DFT results

* TiSb4 (Cmmm): SevenNet-0 (machine-learned potential) GH 11.57 GPa, VRH Young's modulus 32.80 GPa, highest phonon frequency at q = 0 for the cell used in the calculation 159.2 cm-1, ν (Hill average) 0.417, polycrystalline longitudinal elastic wave velocity vl 3.439 km s⁻¹, aggregate shear-wave velocity VS 1.294 km s⁻¹
* CdSnO3 (P2_1/m): DFT (PBEsol) GH 31.82 GPa, VRH Young's modulus 86.99 GPa, ν (Hill average) 0.367, polycrystalline longitudinal elastic wave velocity vl 4.951 km s⁻¹, aggregate shear-wave velocity VS 2.269 km s⁻¹ [experimental value: CdSnO3 (perovskite structure, Pnma): longitudinal speed of sound 6.33 km/s (polycrystal), transverse speed of sound 3.38 km/s (polycrystal)]
* NiAu2Sn4 (C2/m): PET-OMat-S (machine-learned potential) GH 20.92 GPa, VRH Young's modulus 57.27 GPa, ν (Hill average) 0.369, polycrystalline longitudinal elastic wave velocity vl 3.211 km s⁻¹, aggregate shear-wave velocity VS 1.463 km s⁻¹, Debye temperature from elastic constants 173.9 K
* Sn4GeC3 (Cm): PET-OMAD-S (machine-learned potential) GH 29.00 GPa, VRH Young's modulus 77.99 GPa, highest phonon frequency at q = 0 for the cell used in the calculation 872.4 cm-1, ν (Hill average) 0.345, polycrystalline longitudinal elastic wave velocity vl 4.350 km s⁻¹, aggregate shear-wave velocity VS 2.118 km s⁻¹
* Sr4Ni2Pt6Si3Ge5 (Fmm2): MACE-MPA-0 (machine-learned potential) GH 29.34 GPa, VRH Young's modulus 79.62 GPa, highest phonon frequency at q = 0 for the cell used in the calculation 312.2 cm-1, mixing enthalpy with respect to P-4m2 Sr2NiPt3Si4 and P-4m2 Sr2NiPt3Ge4 1.491 meV/atom, ν (Hill average) 0.357, polycrystalline longitudinal elastic wave velocity vl 3.816 km s⁻¹
* Sc5GeS5 (C2/m): PET-OMat-S (machine-learned potential) GH 52.34 GPa, VRH Young's modulus 128.3 GPa, ν (Hill average) 0.225, polycrystalline longitudinal elastic wave velocity vl 6.531 km s⁻¹, aggregate shear-wave velocity VS 3.890 km s⁻¹, Debye temperature from elastic constants 472.5 K
* Al5N4P (Imm2): PET-OMat-S (machine-learned potential) GH 97.16 GPa, VRH Young's modulus 241.3 GPa, highest phonon frequency at q = 0 for the cell used in the calculation 729.7 cm-1, ν (Hill average) 0.242, Vickers hardness predicted by an empirical model 14.67 GPa, polycrystalline longitudinal elastic wave velocity vl 9.690 km s⁻¹
* Ta2Co3Cu3 (Cm): EAM (force field) GH 64.84 GPa, VRH Young's modulus 175.0 GPa, ν (Hill average) 0.350, polycrystalline longitudinal elastic wave velocity vl 4.795 km s⁻¹, aggregate shear-wave velocity VS 2.305 km s⁻¹, Debye temperature from elastic constants 333.3 K
* ordered K2PdTe0.5Se1.5 (Cm): HSE06 hybrid DFT GH 10.25 GPa, VRH Young's modulus 27.33 GPa, mixing enthalpy with respect to Cmc21 K2PdSe2 and Cmc21 K2PdTe2 9.093 meV/atom, ν (Hill average) 0.333, polycrystalline longitudinal elastic wave velocity vl 3.159 km s⁻¹, aggregate shear-wave velocity VS 1.581 km s⁻¹
* BaMgS2O8 (R-3): MACE-MPA-0 (machine-learned potential) GH 32.98 GPa, VRH Young's modulus 81.37 GPa, single-crystal elastic constant C11 112.0 GPa, single-crystal elastic constant C12 28.49 GPa, single-crystal elastic constant C13 31.36 GPa, single-crystal elastic constant C33 65.21 GPa
* GaAlTe3 (Cc): PET-OMat-S (machine-learned potential) GH 15.66 GPa, VRH Young's modulus 38.07 GPa, ν (Hill average) 0.216, polycrystalline longitudinal elastic wave velocity vl 2.996 km s⁻¹, aggregate shear-wave velocity VS 1.804 km s⁻¹, Debye temperature from elastic constants 185.0 K
* CuPSe (Pnma): MACE-MPA-0 (machine-learned potential) GH 18.09 GPa, VRH Young's modulus 48.80 GPa, ν (Hill average) 0.348, polycrystalline longitudinal elastic wave velocity vl 3.994 km s⁻¹, aggregate shear-wave velocity VS 1.926 km s⁻¹, Debye temperature from elastic constants 238.7 K
* Ti4CrPd3 (P4/mmm): MACE-MPA-0 (machine-learned potential) GH 42.42 GPa, VRH Young's modulus 116.5 GPa, single-crystal elastic constant C11 187.5 GPa, single-crystal elastic constant C12 110.6 GPa, single-crystal elastic constant C13 146.3 GPa, single-crystal elastic constant C33 228.5 GPa
* Nb4Ru8Li3In (Pm-3m): PET-MAD-S 1.6 (machine-learned potential) GH 92.35 GPa, VRH Young's modulus 237.3 GPa, highest phonon frequency at q = 0 for the cell used in the calculation 443.6 cm-1, mixing enthalpy with respect to Fm-3m NbRu2Li and Fm-3m NbRu2In -3.251 meV/atom, ν (Hill average) 0.285, polycrystalline longitudinal elastic wave velocity vl 5.736 km s⁻¹
* LaYSn2 (Pm): MACE-MPA-0 (machine-learned potential) GH 28.32 GPa, VRH Young's modulus 72.52 GPa, mixing enthalpy with respect to Cmcm LaSn and Cmcm YSn 21.30 meV/atom, ν (Hill average) 0.280, polycrystalline longitudinal elastic wave velocity vl 3.802 km s⁻¹, aggregate shear-wave velocity VS 2.100 km s⁻¹
* CuSbTe (Pnma): DFT (PBEsol) GH 20.28 GPa, VRH Young's modulus 53.93 GPa, ν (Hill average) 0.330, polycrystalline longitudinal elastic wave velocity vl 3.572 km s⁻¹, aggregate shear-wave velocity VS 1.801 km s⁻¹, Debye temperature from elastic constants 198.7 K
* Ag3AsSe4 (Pmn21): DFT (PBEsol) GH 9.99 GPa, VRH Young's modulus 27.74 GPa, ν (Hill average) 0.389, polycrystalline longitudinal elastic wave velocity vl 2.994 km s⁻¹, aggregate shear-wave velocity VS 1.275 km s⁻¹, Debye temperature from elastic constants 148.5 K
* ordered Ga0.8Al0.2P0.2Sb0.8 (Imm2): DFT (PBEsol) GH 33.25 GPa, VRH Young's modulus 83.55 GPa, ν (Hill average) 0.256, Vickers hardness predicted by an empirical model 5.021 GPa, polycrystalline longitudinal elastic wave velocity vl 4.455 km s⁻¹, aggregate shear-wave velocity VS 2.550 km s⁻¹
* Li3Hg2In3Se8 (P-4): SevenNet-0 (machine-learned potential) GH 12.06 GPa, VRH Young's modulus 32.01 GPa, single-crystal elastic constant C11 39.76 GPa, single-crystal elastic constant C12 24.11 GPa, single-crystal elastic constant C13 26.59 GPa, single-crystal elastic constant C33 45.11 GPa
* LaYMn2Al6 (Fm-3m): PET-OMat-S (machine-learned potential) GH 51.02 GPa, VRH Young's modulus 127.0 GPa, highest phonon frequency at q = 0 for the cell used in the calculation 499.4 cm-1, mixing enthalpy with respect to Pm-3m LaMnAl3 and Pm-3m YMnAl3 3.021 meV/atom, ν (Hill average) 0.245, polycrystalline longitudinal elastic wave velocity vl 5.934 km s⁻¹
* CaCuAl (I4/mmm): MACE-MPA-0 (machine-learned potential) GH 27.36 GPa, VRH Young's modulus 69.04 GPa, single-crystal elastic constant C11 89.69 GPa, single-crystal elastic constant C12 23.97 GPa, single-crystal elastic constant C13 34.95 GPa, single-crystal elastic constant C33 68.26 GPa
* Co4Al3SiGe4 (I-42m): PET-OMat-S (machine-learned potential) GH 43.00 GPa, VRH Young's modulus 115.7 GPa, highest phonon frequency at q = 0 for the cell used in the calculation 321.8 cm-1, mixing enthalpy with respect to P4/nmm CoSiGe and P4/nmm CoAlGe -5.632 meV/atom, ν (Hill average) 0.345, polycrystalline longitudinal elastic wave velocity vl 5.522 km s⁻¹
* Cr5MoGe2 (P-4m2): SevenNet-l3i5 (machine-learned potential) GH 69.43 GPa, VRH Young's modulus 189.0 GPa, highest phonon frequency at q = 0 for the cell used in the calculation 315.4 cm-1, mixing enthalpy with respect to Pm-3n Cr3Ge and Pm-3n Mo3Ge 32.7 meV/atom, ν (Hill average) 0.361, polycrystalline longitudinal elastic wave velocity vl 6.213 km s⁻¹
* ZrRhSb (F-43m): DFT (PBEsol) GH 68.79 GPa, VRH Young's modulus 179.4 GPa, single-crystal elastic constant C11 239.9 GPa, single-crystal elastic constant C12 108.5 GPa, single-crystal elastic constant C44 70.95 GPa, ν (Hill average) 0.304